Q: What does DFT-PBEsol give for the PdPtMn₂(110) surface [Pmmm] (slab thickness = 4.4 Å) (remark: not the ground state)?
A: The work function is 4.6 eV.

Q: What does DFT-HSE06 give for Pt₃Ti₄Ta [Cmmm] (remark: doubtful: it includes the strain energy of another functional's geometry)?
A: The ΔE_f is -0.7 eV atom⁻¹.

Task: estimate the DFT-r2SCAN result for a (100)-oriented film of ZrS (approx. thickness 9 Å, Se instead of the outermost S).
Answer: DOS near E_F (about ±0.2 eV) 0.588 states/eV per atom

Q: What does PET-OMAD-S (machine-learned potential) give for the AlGa₃N₂As₂(010) surface [Cm] (slab thickness = 8.9 Å)?
A: The surface energy per unit area is 0.1 J m⁻².

Task: estimate the DFT-HSE06 result for Rh4NiZn [C2/m] (remark: doubtful: it includes the strain energy of another functional's geometry).
Answer: ΔE_f -0.1 eV atom⁻¹

Q: What does DFT-PBEsol give for nickel incorporated on the cobalt sublattice in GaCo₂Sc₃ [P4/mmm] (substitution level 1/8)?
A: The cell length a is 3.139 Å, the cell length c is 9.639 Å, the mean dopant-site bond length (CN = 8) is 2.697 Å and the per-atom volume change ΔV/V_0 is 0.265 %.

Q: What does DFT-HSE06 give for a neutral missing tungsten atom (site 2 of 2) in W₂NbTaS₈ [P3m1] (36-atom supercell, elemental reference states) (remark: doubtful: it includes the strain energy of another functional's geometry)?
A: The E_form is 6.1 eV.

Q: What does DFT-r2SCAN give for the Ga₄Ca(010) surface [C2/m] (slab thickness = 12.1 Å)?
A: The nearest-neighbor distance averaged over all atoms is 2.619 Å, the slab thickness between the outermost nuclei is 11.65 Å and the shortest interatomic distance is 2.411 Å.

Task: estimate the MACE-MPA-0 (machine-learned potential) result for Al₈Rh₂Fe [Immm] (remark: not the ground state).
Answer: ΔE_f -0.5 eV atom⁻¹

Q: What does rVV10 give for a two-dimensional structure of GeSbTe₃ [P2₁/m] (number of layers: 2) (remark: doubtful)?
A: The DOS near E_F (about ±0.2 eV) is 0.654 states/eV per atom.

Q: What does DFT-r2SCAN give for Mg3YScCo2 [C2/m]?
A: The average distance between Y and its 6 nearest neighbours is 2.802 Å and the average distance between Sc and its 6 nearest neighbours is 2.741 Å.

Task: estimate the AM05 result for Ti substituting for Sc in Heusler ScPd2Sn [Fm-3m] (1 in 8) (remark: doubtful: it includes the strain energy of another functional's geometry).
Answer: substitution energy 0.9 eV